We ran VASP (HSE06) on I/Br-terminated Ge(111) (I:Br = 2:1, ε = +3%) and found that its ionization potential (IP) is 5.45 eV.
We ran DFT (PBE) on the (101) surface of La5Tl3 (space group I4/mcm) and found that its workfunction is 3.15 eV.
We ran r2SCAN meta-GGA on GdLa3O6 (space group P3m1) and found that its magnetic moment per atom is 0.00 μB/atom.
When HfPbF8 (space group P4/mmm) is calculated with r²SCAN+rVV10, the magnetic moment per atom is 0.00 μB/atom.
We ran r2SCAN meta-GGA on Ru5V2TiGe2 (space group P4/nmm) and found that its heat of formation is -0.54 eV/atom.
We ran r2SCAN meta-GGA on MgPd5 (space group P4/mmm) and found that its calculated VBM–CBM gap is 0.00 eV.
We ran r²SCAN+rVV10 on UO4 (space group I4/mmm) and found that its calculated density is 7.40 g cm⁻³, its formation energy with respect to competing phases is 697 meV atom⁻¹ and its E_coh per atom is 5.39 eV/atom.
When Cu3Au-type PbPt3 is calculated with DFT (PBE), the calculated density is 18.68 g cm⁻³, the formation energy with respect to competing phases is 40 meV atom⁻¹, the E_coh per atom is 4.96 eV/atom and the DOS at the Fermi level is 0.32 per eV per atom.
When ZrHfBa2O6 (space group Fm-3m) (element: O, temperature: 1200, vacancies: 2) is calculated with PET-MAD, by classical dynamics (remark: an upper limit), the log₁₀ Dtr of O (or upper bound) at 1200 K for a vacancy fraction of 2% on its sublattice (universal-potential MD) is -7.61 cm²/s and the log σ_ion (or upper bound) for O from uMLIP MD at T = 1200 K and 2% O-site vacancy concentration is -2.09 S/cm.
When KTl2InCl4 (space group Fmm2) is calculated with r²SCAN+rVV10, the calculated density is 5.38 g cm⁻³ and the E_coh per atom is 3.10 eV/atom.
We ran r2SCAN meta-GGA on ZnCu3Ni (space group Cmmm) and found that its volume is 11.5 Å^3/atom.
When Al3Ni3Y3H (space group P-6) is calculated with r2SCAN meta-GGA, the heat of formation is -0.59 eV/atom.
When SnThI6 (space group P-31c) is calculated with r²SCAN+rVV10, the magnetic moment per atom is 0.00 μB/atom.
When Al5Ba4 (space group P-3m1) is calculated with r2SCAN meta-GGA, the heat of formation is -0.26 eV/atom.
We ran r²SCAN+rVV10 on EuCa2Na2 (space group P-3m1) (remark: the magnetic order is undecided) and found that its magnetic moment per atom is 0.00 μB/atom.
When spinel CdEr2S4 is calculated with r2SCAN meta-GGA, the heat of formation is -1.97 eV/atom.
We ran r2SCAN meta-GGA on CaPdSi3 (space group I4mm) and found that its heat of formation is -0.52 eV/atom.
When SmNiBi2 (space group P21/m) is calculated with r2SCAN meta-GGA (remark: 4f moments left out), the magnetic moment per atom is 0.00 μB/atom.
We ran r²SCAN+rVV10 on MgTlCl3 (space group R-3) and found that its heat of formation is -1.79 eV/atom.
When TlIF6 (space group R-3) is calculated with vdW-DF-cx, the calculated density is 5.21 g cm⁻³ and the formation energy with respect to competing phases is -10 meV atom⁻¹.
When Bi2YO4I (space group P4/mmm) is calculated with r²SCAN+D4, the magnetic moment per atom is 0.00 μB/atom.
We ran r2SCAN meta-GGA on Os6Mg15As2H36 (space group Imm2) and found that its calculated density is 4.99 g cm⁻³, its formation energy with respect to competing phases is 9 meV atom⁻¹ and its E_coh per atom is 3.21 eV/atom.
We ran r²SCAN, against HSE06's band edges on H at an interstitial site (H_i) in Ir2ZnSe4 (space group Fd-3m) and found that its donor ionization energy is 0.85 eV, its acceptor ionization energy is 0.79 eV and its depth of the deepest CTL from the closest band edge is 0.79 eV.
When the (121) surface of Sc3Cu4Ge4 (space group Immm) is calculated with r2SCAN meta-GGA, the r2SCAN molecular adsorption energy of H2 is -0.24 eV.
We ran r²SCAN+rVV10 on TiNiSi-type SnPtLa (space group Pnma) and found that its calculated density is 10.51 g cm⁻³, its formation energy with respect to competing phases is 16 meV atom⁻¹, its E_coh per atom is 5.76 eV/atom and its DOS at the Fermi level is 0.67 per eV per atom.
We ran r2SCAN meta-GGA on Li3N (space group P6_3/m) and found that its calculated VBM–CBM gap is 0.00 eV. In the lab, Li3N (P6/mmm) shows a band gap of 2.2 eV (300 K).
We ran r²SCAN energies of spin-polarised determinants on NV in diamond (charge state −1, cap: Ge, strain: (−1.48, +0.27, +0.37)%) and found that its ES − ET is 0.18 eV.
When Ti2RuPd (space group Fm-3m) is calculated with r²SCAN+rVV10, the volume is 14.9 Å^3/atom.
When Pd3SrCsSb3 (space group C2/m) is calculated with r²SCAN+rVV10, the magnetic moment per atom is 0.00 μB/atom.
We ran HSE (33% exact exchange) defect and phase energies in mass action on Zn-doped GaAs (10^19.3 cm⁻³) grown at 1000 °C with an anion share of 0.5 and found that its log10 of the solubility limit in cm⁻³ is 20.24 and its solute supersaturation Δμ is -0.500 eV.
When MgO: MgO with 2 B and 1 N added, and 1 Mg and 1 O removed, in charge state +1, structure 0dd943 is calculated with our DFT code (PBEsol), the energy referenced to the starting point is 0.00 eV.
We ran DFT-LDA on BeCo2Si (space group Fm-3m) and found that its spin-fluctuation repulsion parameter μₛ is 0.30.